InNiSb (space group No. 216); MACE-MPA-0 (machine-learned potential); GH: 27.95 GPa; E_Hill: 74.27 GPa; C11: 128.9 GPa; C12: 44.06 GPa; C44: 21.01 GPa; Poisson's ratio νH in the Hill approximation: 0.329
Ba4CuAg7 (space group No. 42); SevenNet-0 (machine-learned potential); GH: 14.79 GPa; E_Hill: 38.71 GPa; maximum phonon frequency at Γ (simulation cell): 129.3 cm-1; E_mix (ref. BaAg2 and BaCu2, both P6/mmm): 8.477 meV per atom; Poisson's ratio νH in the Hill approximation: 0.308; longitudinal wave speed cL in a polycrystal: 2.933 km/s
GeSiS4 (space group I-4); PET-MAD-S 1.6 (machine-learned potential); GH: 18.43 GPa; E_Hill: 45.17 GPa; C11: 50.58 GPa; C12: 1.60 GPa; C13: 26.50 GPa; C33: 48.30 GPa
BeZn3Cd2S4Se2 (space group No. 1); PET-OMAD-S (machine-learned potential); GH: 28.29 GPa; E_Hill: 74.59 GPa; maximum phonon frequency at Γ (simulation cell): 514.1 cm-1; E_mix (ref. Be2CdS2Se and Zn2CdS2Se, both Cmc21): 4.723 meV per atom; Poisson's ratio νH in the Hill approximation: 0.318; longitudinal wave speed cL in a polycrystal: 4.718 km/s
OsRu3Se8 (space group No. 148); PET-OMAD-S (machine-learned potential); GH: 99.30 GPa; E_Hill: 243.4 GPa; maximum phonon frequency at Γ (simulation cell): 269.2 cm-1; E_mix (ref. RuSe2 and OsSe2, both Pa-3): -0.668 meV per atom; Poisson's ratio νH in the Hill approximation: 0.226; longitudinal wave speed cL in a polycrystal: 5.576 km/s
Al2Ni3As (space group No. 166); PBEsol; GH: 61.58 GPa; E_Hill: 164.2 GPa; C11: 236.9 GPa; C12: 110.8 GPa; C13: 113.1 GPa; C33: 358.8 GPa
HfTa2CN2 (space group No. 71); PET-OMat-S (machine-learned potential); GH: 132.5 GPa; E_Hill: 343.9 GPa; Poisson's ratio νH in the Hill approximation: 0.297; longitudinal wave speed cL in a polycrystal: 5.686 km/s; polycrystalline transverse sound velocity: 3.053 km/s; θD^el: 452.3 K
BaIrNiAs2 (space group No. 119); SevenNet-0 (machine-learned potential); GH: 18.01 GPa; E_Hill: 49.36 GPa; C11: 111.6 GPa; C12: 45.81 GPa; C13: 50.80 GPa; C33: 68.16 GPa
LaYNi4In2 (space group P-6m2); PET-OMat-S (machine-learned potential); GH: 33.93 GPa; E_Hill: 89.42 GPa; C11: 147.8 GPa; C12: 84.23 GPa; C13: 50.38 GPa; C33: 99.51 GPa
MgHg3SeTe3 (space group No. 38); r²SCAN; GH: 13.08 GPa; E_Hill: 35.47 GPa; maximum phonon frequency at Γ (simulation cell): 259.9 cm-1; Poisson's ratio νH in the Hill approximation: 0.356; longitudinal wave speed cL in a polycrystal: 2.948 km/s; polycrystalline transverse sound velocity: 1.393 km/s
Mg2Cu3Zn3 (space group No. 38); PET-MAD-S 1.6 (machine-learned potential); GH: 44.59 GPa; E_Hill: 114.5 GPa; Poisson's ratio νH in the Hill approximation: 0.284; longitudinal wave speed cL in a polycrystal: 4.820 km/s; polycrystalline transverse sound velocity: 2.650 km/s; θD^el: 362.9 K
MnFeNi10 (space group No. 12); MACE-MPA-0 (machine-learned potential); GH: 95.33 GPa; E_Hill: 246.3 GPa; Poisson's ratio νH in the Hill approximation: 0.292; longitudinal wave speed cL in a polycrystal: 6.124 km/s; polycrystalline transverse sound velocity: 3.321 km/s; θD^el: 493.5 K
InB3P3Sb (space group P3m1); SevenNet-0 (machine-learned potential); GH: 29.68 GPa; E_Hill: 79.68 GPa; C11: 131.2 GPa; C12: 77.75 GPa; C13: 44.71 GPa; C33: 162.0 GPa
Nb6C2O3N (space group No. 8); MACE-MPA-0 (machine-learned potential) (remark: doubtful: it relaxed to a cell whose proportions differ from the given one's by over 8%); GH: 74.32 GPa; E_Hill: 200.1 GPa; maximum phonon frequency at Γ (simulation cell): 488.4 cm-1; E_mix (ref. Nb3CN2 and Nb3CO2, both Amm2): 29.89 meV per atom; Poisson's ratio νH in the Hill approximation: 0.346; longitudinal wave speed cL in a polycrystal: 6.407 km/s
Cd3HgZn2Se6 (space group No. 8); Stillinger-Weber (force field); GH: 28.26 GPa; E_Hill: 72.86 GPa; maximum phonon frequency at Γ (simulation cell): 312.7 cm-1; Poisson's ratio νH in the Hill approximation: 0.289; longitudinal wave speed cL in a polycrystal: 3.959 km/s; polycrystalline transverse sound velocity: 2.156 km/s
In2GaAlSb4 (space group Pm); PBEsol; GH: 23.58 GPa; E_Hill: 60.54 GPa; Poisson's ratio νH in the Hill approximation: 0.283; Vickers hardness (empirical model): 3.561 GPa; longitudinal wave speed cL in a polycrystal: 3.828 km/s; polycrystalline transverse sound velocity: 2.104 km/s